Computed values

Compound	Space group	Functional	Magnetization M [μ_B/atom]
LiCu3O2	Ibam	DFT (r2SCAN)	0.00
PtSSn	#31	r2SCANh	0.00